{"compound": "RbLi2PuCl6", "space_group": "R-3, No. 148", "method": "r²SCAN+rVV10", "m(Pu) [Bohr magnetons]": 4.70}